First-principles data

the reaction HCl* → Cl* + H* on Al/Rh-terminated RhAl(110)
functional: harmonic transition-state theory on r²SCAN+rVV10//rev-vdW-DF2
remark: the same calculation in rev-vdW-DF2 missed its lab check on barriers
log10 k_f(200 °C) in s⁻¹: 13.0
log10 k_f(300 °C) in s⁻¹: 12.8
log10 k_f(400 °C) in s⁻¹: 12.7
log10 of the backward rate constant in site⁻¹ s⁻¹ at 300 °C and unit coverages: -1.1
log10 of the reaction probability per incident gas molecule at 300 °C: 0.0

gaseous MoCpMe, name: (cyclopentadienyl)(methyl)molybdenum
functional: r²SCAN-D4//ωB97X-D3(BJ)
remark: not checked against measurements
vertical ionization energy: 6.27 eV
AIE: 6.05 eV
EA_vert: 0.36 eV
EA_ad: 0.43 eV
first VDE of the corresponding monoanion: 0.68 eV